Simulation summary

Crystal & Symmetry & Functional & Remark & Structural energy difference relative to the P21/c form [meV atom⁻¹] \\
\hline
FeTaO4 & P2/c & DFT-LDA & doubtful: it includes the strain energy of another functional's geometry & -41.84 \\
anatase HfO$_2$ & - & SevenNet-0 (machine-learned potential) & - & 8.18 \\
tetragonal WO3 & P4/ncc & TPSS & doubtful: it includes the strain energy of another functional's geometry & 3.85 \\